DFT results

Q: What does rev-vdW-DF2 give for the CHOH* → HCO* + H* step on the Si-terminated IrSi(011) slab (axes b < a < c) (remark: this method missed its lab check)?
A: The activation barrier relative to the adsorbed reactant is 0.61 eV.

Task: estimate the PBEsol on HSE06 geometries result for antisite Ga on the N sublattice in wurtzite gallium(III) nitride (charge +1, spin 3/2, about C3v symmetry, nucleus: Ga with 4 N at 1.96 to 1.97 Å, 3.27 Å from the atom with the most spin).
Answer: ⁶⁹Ga nuclear quadrupole coupling eQV_zz/h 0.63 MHz and Voronoi spin population of the atom 0.007 electrons

Q: What does r²SCAN ΔSCF on r²SCAN+rVV10 geometries give for a C atom (bonded to 3 H and N; C-N 1.47 Å) of intact adsorbed Sn(NMe2)4 on clean amorphous InGaZnO$_4$ (surface coverage 0.86 nm⁻²) (remark: its lab check passed, but had no case like this; one small patch, and a learned potential made the glass)?
A: The C 1s core-level binding energy (CLBE, from the surface's pre-adsorption vacuum level, aligned to one measured peak) is 291.67 eV.

Task: estimate the rev-vdW-DF2 result for the CH$_2$OH–NiSi(010) adsorption system (nickel/silicon surface termination, Miller indices in the b < a < c setting).
Answer: net atoms-in-molecules (AIM) charge of the adsorbate -0.79 e, adsorption-induced work function change at a coverage of one adsorbate per 1.16 nm² -0.38 eV and highest harmonic vibrational frequency of the adsorbate 3025 1/cm

Task: estimate the PBE0-D3(BJ) result for gaseous HfCl4(PMe3).
Answer: r(Hf-Cl) between the central atom and the ligand 2.346 Å, r(Hf-P) between the central atom and the ligand 2.771 Å, partial charge on the central Hf from IAO population analysis 1.14 e and Bader charge of the central Hf atom 2.42 e

Q: What does scalar-relativistic CCSD(T) give for an isolated pair of neutral Cs and Os atoms (lowest electronic state found, classical scattering by the repulsive part of the potential, by centre-of-mass energy) (remark: not checked against measurements)?
A: The elastic momentum-transfer cross section Q$_m$ at 100 eV is 5.79 Å².

Q: What does r²SCAN give for an extra W atom in amorphous W36Si14N50 (relaxed from the largest voids, mean over sites) (remark: this method missed its lab check; a learned potential made the glass; the glass settled further at some sites; other atoms move most in some hops; single hops understate the barrier to diffusion)?
A: The min E$_m$ (single hop) is 1.89 eV and the solution energy at the easiest hop's saddle against bulk W is 2.27 eV.

Task: estimate the harmonic transition-state theory on rev-vdW-DF2 result for the H-transfer step from adsorbed CHCH$_2$CCCHCHC to the Ir(211) surface, CHCH$_2$CCCHCHC* → CHCHCCCHCHC* + H* (remark: this method missed its lab check on barriers).
Answer: decadic logarithm of the forward rate coefficient in s⁻¹ at 200 °C 6.8, decadic logarithm of the forward rate coefficient in s⁻¹ at 300 °C 8.1, decadic logarithm of the forward rate coefficient in s⁻¹ at 400 °C 9.0 and lg(k$_{rev}$/s⁻¹) at 300 °C, site-normalised, unit coverages 4.0

Task: estimate the RPBE//r²SCAN+rVV10 result for initially clean m-ZrO$_2$(-111) with an adsorbed HBr density of 3.0 × 10¹⁴ cm⁻² (1.33 nm² supercell) (remark: a rebuilt layer, which a real surface needn't reach).
Answer: vacuum level offset between the modified and unmodified surfaces (modified minus unmodified), referenced to the bulk-like region of the slab 0.55 eV

Q: What does scalar-relativistic PBE0 give for the Ca–La pair (neutral atoms, isolated) (lowest electronic state found, relative to the separated-atom limit) (remark: not checked against measurements)?
A: The E$_{int}$ at R = 0.6 Å is 1039.8 eV, the E$_{int}$ at R = 0.7 Å is 618.7 eV, the E$_{int}$ at R = 0.8 Å is 394.2 eV, the E$_{int}$ at R = 0.9 Å is 263.4 eV, the E$_{int}$ at R = 1 Å is 178.2 eV and the E$_{int}$ at R = 1.1 Å is 119.1 eV.

Task: estimate the B2GP-PLYP-D3(BJ)//ωB97X-D3(BJ) result for the gas-phase dissociative ionization e⁻ + SeOF3 → SeOF2 + F⁺ + 2 e⁻ (remark: not checked against measurements).
Answer: thermodynamic energy threshold E$_{thr}$ at 0 K 18.10 eV

Task: estimate the harmonic transition-state theory on optB88-vdW//rev-vdW-DF2 result for splitting of chemisorbed TaHBr$_4$ into adsorbed TaBr$_4$ and a hydrogen adatom on Al-terminated Al$_3$Ta(110) (remark: the same calculation in rev-vdW-DF2 missed its lab check on barriers).
Answer: decadic logarithm of the forward rate coefficient in s⁻¹ at 200 °C 7.5, decadic logarithm of the forward rate coefficient in s⁻¹ at 300 °C 8.5, decadic logarithm of the forward rate coefficient in s⁻¹ at 400 °C 9.1 and lg(k$_{rev}$/s⁻¹) at 300 °C, site-normalised, unit coverages 8.4